Computed values

When the band of the C-H stretch of CH3 bonded to N (mixed with the symmetric C-H stretch of CH3 bonded to N; the lower in wavenumber of 2 such; one mode per cell) at the reacting site after the step Hf-O-H* + Zr(NMe2)4 → Hf-O-Zr(NMe2)3* + HNMe2 (earlier: HfCl4 binds at O-H and loses Cl as HCl, then H2O replaces the grafted group's Cl with OH, releasing HCl (three times)) on low-cristobalite SiO₂(101) (single-silanol coverage: 4.9 nm⁻²) (A_cell = 1.6 nm²) is calculated with r2SCAN+rVV10 (remark: not checked against measurements; the product may have lower forms), the IR intensity per cell with the field normal to the surface is 25 km/mol.

We ran PBE0-D3(BJ)//ωB97X-D3(BJ) on the gas-phase dissociative electron attachment e⁻ + Mn(EtCp)(OH) → Mn(EtCp)⁻ + OH (remark: not checked against measurements) and found that its thermodynamic energy threshold E_thr at 0 K is 3.51 eV.

We ran r2SCAN on the 12 O atoms (those within 4 Å of the defect) at interstitial H (charge -1; as H on metal; nearest metals Zn at 1.7 Å, In at 1.8 Å, In at 2.8 Å, In at 2.8 Å and Ga at 3.4 Å) in a-In–Ga–Zn–O with cation ratio In:Ga:Zn = 3:1:2 (remark: not checked against measurements; a learned potential made the glass; usually not the lowest form at this charge; without the cell's charged background, about 0.2 eV higher per unit of positive charge) and found that its average initial-state O 1s core-level binding energy shift relative to the same atoms in the defect-free structure is -0.09 eV.

We ran ωB97M-V//ωB97X-D3(BJ) on the gas-phase ligand exchange CoCl2 + Si2H6 → CoHCl + SiH3SiH2Cl and found that its κ_Eck at 100 °C for the highest-lying TS is 1, its κ_Eck at 200 °C for the highest-lying TS is 1, its κ_Eck at 300 °C for the highest-lying TS is 1 and its κ_Eck at 400 °C for the highest-lying TS is 1.

When the band of the symmetric Si-C stretch of CH3 bonded to Si (one mode per cell) at the reacting site after the step O-H* + SiMe3(NMe2) → O-SiMe3* + HNMe2 on GaAs(110), with one OH on each top Ga and one H on each top As (1.4 nm² cell) is calculated with r2SCAN+rVV10 (remark: the product may have lower forms), the band position (harmonic approximation) is 628 cm^-1 and the harmonic wavenumber with deuterium substituted for hydrogen is 547 cm^-1.

When interstitial nitrogen (Nᵢ) in wurtzite ZnO [P6₃mc] (charge 0, spin 1/2, about Cs symmetry, nucleus: Zn with 1 N at 1.94 Å and 3 O at 1.97 to 1.99 Å, 1.94 Å from the atom with the most spin) is calculated with r2SCAN on HSE06 geometries, the zinc-67 nuclear quadrupole coupling constant (NQCC) is -12.2 MHz and the atomic spin population (Voronoi partitioning) is 0.012 electrons.

We ran collision-limit rate theory on ωB97M-V//ωB97X-D3(BJ) on the gas-phase proton-transfer reaction HfF₄ + H₂O₂ → Hf(OOH)F₃ + HF (remark: this method missed its lab check on rates; no saddle was found, and the real rate may be far lower) and found that its upper bound on log10(k_∞/cm³ molecule⁻¹ s⁻¹) at 100 °C is -13.5, its upper bound on log10(k_∞/cm³ molecule⁻¹ s⁻¹) at 200 °C is -12.6, its upper bound on log10(k_∞/cm³ molecule⁻¹ s⁻¹) at 300 °C is -12.0 and its upper bound on log10(k_∞/cm³ molecule⁻¹ s⁻¹) at 400 °C is -11.6.

We ran HSE06 on a complex of a calcium-on-aluminum substitution and a calcium-on-aluminum substitution (Ca_Al–Ca_Al) in wurtzite AlN [P6₃mc] (most stable geometry for each charge state) (remark: the spin is unsure; not checked against measurements) and found that its defect relaxation volume in charge state +1 at E_F = E_VBM is 24.2 Å^3, its Ω_rel for q = +1 with E_F at the conduction-band minimum is 31.2 Å^3, its ∂E^f/∂ε_biax, (001) plane, tensile ε > 0, q = +1, E_F = VBM is -483 meV/%, its rate of change of the formation energy with uniaxial-stress tensile strain along [100], q = +1, Fermi energy at the valence band edge, lowest value over orientations is -181 meV/% and its maximum strain derivative of the defect formation energy over orientations, uniaxial tension along [100], charge state +1, Fermi level at the VBM is -157 meV/%.

When Be-doped polar orthorhombic Hf₀.₅Zr₀.₅O₂ (Pca2₁) with Be on 3.12% of cation sites and charge-compensating vacancies on 1.56% of O sites ((111) film, 0% biaxial strain, Zr₁₆Hf₁₅BeO₆₃ SQS cell, homogeneous polarization switching with polar and spacer layers interchanged) is calculated with HSE06 on r2SCAN+rVV10 geometries (remark: not checked against measurements), the ferroelectric switching barrier is 50.0 meV per formula unit.

We ran PBEsol on randomly placed Pt atoms on Al sites in cubic Al [Fm-3m] (defect-to-lattice-site ratio 12.0:100) and found that its ρ_calc is 5.03 g/cm³ and its (V − V_perfect)/V_perfect at equal number of lattice sites (uncertainty ≥ 0.5 pp) is -3.9 %.

We ran r2SCAN+rVV10 on interstitial H near the interface of amorphous SiO2 on monolayer MoS2 (5.1 Å into the amorphous SiO2 from interface 2, bonded to 1 O at charge +1, bonded to 1 Si at charge -1) (remark: one site in one model; its depth differs with its charge; the same calculation in HSE06 missed its lab check) and found that its thermodynamic charge transition level ε(+1/-1) relative to the valence band maximum of monolayer MoS₂ is 1.59 eV.

When gaseous Cr(C2H4)(CO)5 (name: pentacarbonyl(ethylene)chromium) is calculated with ωB97M-V without VV10//ωB97X-D3(BJ) (remark: not checked against measurements), the isotropic static electronic polarizability is 19.9 Å^3.

We ran HSE06 on a complex of a silicon-on-antimony substitution and an antimony monovacancy (Si_Sb–V_Sb) in zinc-blende GaSb (most stable geometry for each charge state) (remark: not checked against measurements) and found that its (+2/0) charge transition level above the VBM at +1.5% hydrostatic volume change is 0.191 eV, its charge transition level ε(+2/0) relative to the VBM at +2% biaxial strain in the (001) plane, most favorable defect orientation is 0.076 eV and its ε(+2/0) − E_VBM for the lowest-energy orientation under [110] uniaxial stress at +1% strain is 0.081 eV.

We ran transition-state theory on HSE06-D3(BJ)//r2SCAN+rVV10 on the reaction O-H* + (O)2GaMe* → (O)3Ga* + CH4 (later ligand exchange; following O-H* + GaMe3 → O-GaMe2* + CH4 and then O-H* + O-GaMe2* → (O)2GaMe* + CH4; the grafted Ga is bonded to three O of the surface) on hydroxylated m-HfO₂(001) (7.6 bridging OH nm⁻²) (lateral cell size 1.06 nm²) (remark: r2SCAN+rVV10 missed its lab check on barriers; a higher saddle may lie on the way; may be largely strain) and found that its log₁₀ k at 100 °C (barrier crossing, k in s⁻¹) is -18.5, its log₁₀ k at 200 °C (barrier crossing, k in s⁻¹) is -11.9, its log₁₀ k at 300 °C (barrier crossing, k in s⁻¹) is -7.6 and its log₁₀ k at 400 °C (barrier crossing, k in s⁻¹) is -4.5.

When acetylacetone (enol) adsorbed on bare Si(111), with adatoms and rest atoms (2×2) (coverage 0.65 per nm², reacted: split into C5H7O2 (on Si) and H (on Si), 1 O-H bond opened) is calculated with RPBE-D3//r2SCAN+rVV10 (remark: the same calculation in r2SCAN+rVV10 missed its lab check; other products may be lower), the reactive adsorption energy relative to the gas-phase molecule (negative = exothermic) is -2.00 eV.

When CH3 adsorbed on Si-terminated CoSi2(111) precovered with 3.4 acac per nm² (1.49 nm² cell, acac: acetylacetonate) is calculated with optB88-vdW//rev-vdW-DF2 (remark: the same calculation in rev-vdW-DF2 missed its lab check on clean surfaces; the surface itself rearranges; the layer rearranges into a higher form than its reference, and a lower one may exist; the layer has a lower arrangement that the search missed), the adsorption energy, with more negative values meaning stronger binding is -1.94 eV.

When gallium at the Σ17 (410)[001] symmetric tilt boundary in face-centered cubic copper (one solute per 0.79 nm² of boundary area) is calculated with r2SCAN (remark: only its sign was checked against measurements), the change in ideal work of separation per segregant atom, Rice-Wang thermodynamic model, segregant at its most favourable site on either fracture surface (negative if embrittling) is -0.32 eV and the work of separation with solute minus that without, per area (solute at the most stable site of either fracture surface) is -0.06 J/m².

When Zn_Hf near the a-HfO₂/a-InGa₃Zn₂O₈ interface (located 1.0 Å from interface 1 within amorphous HfO₂, 5 O nearest neighbours, E_F at VBM(a-InGa₃Zn₂O₈), μ referenced to hcp Zn, hcp Hf) is calculated with r2SCAN (remark: one site in one model; not converged with the cell's size; not checked against measurements), the defect formation energy in charge state -2 is 10.79 eV.

When a Zn atom (bonded to 4 O; 3.90 Å from the defect) at interstitial H (charge +1; as a hydroxyl; nearest metals Zn at 2.4 Å, Zn at 2.4 Å, Zn at 2.5 Å, In at 2.8 Å and Ga at 2.8 Å) in a-In–Ga–Zn–O with cation ratio In:Ga:Zn = 1:3:6 is calculated with r2SCAN (remark: not checked against measurements; a learned potential made the glass; includes a lasting rearrangement of the glass; without the cell's charged background, about 0.2 eV higher per unit of positive charge; with the core hole its sign may differ), the Zn 1s XPS binding energy shift (initial-state approximation) referenced to the mean of all Zn sites in the defect-free film is 0.53 eV and the initial-state ΔBE(Zn 1s) vs. the same atom without the defect is 0.28 eV.

We ran PBEsol on r2SCAN+rVV10 geometries on a shorted Pt(111)/w-Al₀.₆₇Sc₀.₃₃N(0001)/Pd(111) stack, listed bottom/film/top (8 cation planes thick, ordered alloy with zigzag chains of the rarer cation, fcc Pt and fcc Pd strained to fit the film, abrupt single-domain model, polarized toward the top interface) (remark: the same calculation in HSE06 missed its lab check) and found that its conduction-band offset from the electrode Fermi level (P away from the interface) is 1.51 eV, its electron barrier Φ_e at the interface with positive bound polarization charge is 1.50 eV, its hole barrier Φ_h at the interface with negative bound polarization charge is 1.27 eV and its Φ_p (P pointing toward the interface) is 1.28 eV.

We ran HSE06-D3(BJ)//r2SCAN+rVV10 on the reaction Al(OH)3* → Al vacancy + Al(OH)3(g) at a top Al atom (originally bonded to 5 F) on surface site with coordination number 5 on α-AlF₃(01-12) (A = 1.92 nm² per surface cell) (remark: not checked against measurements) and found that its E_des of the etch product is 5.95 eV.

When Hf diffusion along the Σ11 (113)[1-10] symmetric tilt grain boundary in fcc Rh is calculated with r2SCAN (remark: this method missed its lab check), the solute segregation energy from the preferred site in bulk rhodium (negative for binding) is -0.22 eV.

We ran r2SCAN on polar orthorhombic (Pca21) HfO2 with In on 6.25% of the cation sites and compensating vacancies on 1.56% of the O sites ((001) film at 0% biaxial strain, one quasi-random Hf30In2O63 cell, uniform polarization reversal with oxygen crossing the cation planes, through Pbcm) (remark: the same calculation in r2SCAN+rVV10 missed its lab check; real films switch at far lower fields) and found that its homogeneous-switching coercive field from the path's steepest slope, forward is 21.3 MV/cm and its intrinsic coercive field from the maximum slope of the switching path, backward is 19.0 MV/cm.

When a manganese-on-zinc substitution (Mn_Zn) in rhombohedral ZnInGaO₄ [R3m] (ordered approximant, 1e20 defects/cc, each with charge +1 and 4 unpaired e⁻, excl. free-carrier scattering, directional avg.) is calculated with PBEsol (partly with r2SCAN force constants) + T-matrix and Boltzmann transport (remark: the same calculation in r2SCAN missed its lab check on dopants that give free carriers; the defect's scattering is probably a little low; leaves out scattering by the defect's spin or reorientation; the real, disordered material conducts heat much less well), the LTC at 300 K with the defect modelled solely by changes in interatomic force constants is 20.3 W/m-K.